Simulation summary

rhombohedral Ag₂CoFeO₄ (R-3m, #166) (gap: HSE06, wavelength: 193, thickness: 500) was studied in r2SCAN+U with independent particles and HSE06's gap, at long wavelengths, where its zero-frequency IPA refractive index n(0) equals 2.61 and its static birefringence Δn (IPA) equals 0.130.
Within r2SCAN+U with independent particles and r2SCAN+U's gap, at long wavelengths, Ca2FeOsO6 (Cm) (gap: own, wavelength: 589, thickness: 50) is found to have a zero-frequency IPA refractive index n(0) of 2.68 and a static birefringence Δn (IPA) of 0.072.
Within r2SCAN with independent particles and HSE06's gap, at long wavelengths, orthorhombic HfO₂ (Pnma, #62) (gap: HSE06, wavelength: 589, thickness: 500) is found to have a zero-frequency IPA refractive index n(0) of 1.92 and a static birefringence Δn (IPA) of 0.162. Measurements on HfO2 (phase not stated) find a refractive index of 2.122 (at 589 nm).
Within r2SCAN+U with independent particles and r2SCAN+U's gap, at long wavelengths, NaYVWO6 (P21) (gap: own, wavelength: 589, thickness: 30) is found to have a zero-frequency IPA refractive index n(0) of 2.69 and a static birefringence Δn (IPA) of 0.152.
Cs6Cd6Te11 (P1) (gap: HSE06, wavelength: 589, thickness: 500) was studied in r2SCAN+rVV10 with independent particles and HSE06's gap, at long wavelengths, where its zero-frequency IPA refractive index n(0) equals 2.40 and its static birefringence Δn (IPA) equals 0.243.
triclinic LaBiTc₂O₁₀ (P1, #1) (gap: HSE06, wavelength: 589, thickness: 500) was studied in r2SCAN with independent particles and HSE06's gap, at long wavelengths, where its zero-frequency IPA refractive index n(0) equals 2.17 and its static birefringence Δn (IPA) equals 0.043.
Within r2SCAN+U with independent particles and r2SCAN+U's gap, at long wavelengths, Mn2PtO6 (P-31m) (gap: own, wavelength: 589, thickness: 500) is found to have a zero-frequency IPA refractive index n(0) of 3.20 and a static birefringence Δn (IPA) of 0.044.
Within r2SCAN with independent particles and HSE06's gap, at long wavelengths, monoclinic AlBO₃ (P2₁/c, #14) (gap: HSE06, wavelength: 455, thickness: 500) is found to have a zero-frequency IPA refractive index n(0) of 1.70 and a static birefringence Δn (IPA) of 0.023.
Within r2SCAN with independent particles and HSE06's gap, at long wavelengths, rhombohedral ordered Sn₀.₇₅Ge₀.₂₅S (R3, #146) (gap: HSE06, wavelength: 1000, thickness: 500) is found to have a zero-frequency IPA refractive index n(0) of 3.21 and a static birefringence Δn (IPA) of 0.032.
orthorhombic ordered Ga₀.₅Al₀.₅N (Pmc2₁, #26) (gap: HSE06, wavelength: 589, thickness: 500) was studied in r2SCAN with independent particles and HSE06's gap, at long wavelengths, where its zero-frequency IPA refractive index n(0) equals 2.10 and its static birefringence Δn (IPA) equals 0.031.
Within r2SCAN with independent particles and HSE06's gap, at long wavelengths, tetragonal Cr₂O₄F (P4/n, #85) (gap: HSE06, wavelength: 193, thickness: 500) is found to have a zero-frequency IPA refractive index n(0) of 2.36 and a static birefringence Δn (IPA) of 0.399.
Within r2SCAN with independent particles and HSE06's gap, at long wavelengths, monoclinic Cs₂RbHf₃Ge₃SbO₁₆ (Cm, #8) (gap: HSE06, wavelength: 589, thickness: 500) is found to have a zero-frequency IPA refractive index n(0) of 1.62 and a static birefringence Δn (IPA) of 0.009.
Within r2SCAN+rVV10 with independent particles and HSE06's gap, at long wavelengths, HgMoAsPSe2 (P3m1) (gap: HSE06, wavelength: 954, thickness: 500) is found to have a zero-frequency IPA refractive index n(0) of 3.87 and a static birefringence Δn (IPA) of 0.696.
Within r2SCAN with independent particles and HSE06's gap, at long wavelengths, monoclinic Ti₂SnO₆ (C2/c, #15) (gap: HSE06, wavelength: 2000, thickness: 500) is found to have a zero-frequency IPA refractive index n(0) of 2.21 and a static birefringence Δn (IPA) of 0.071.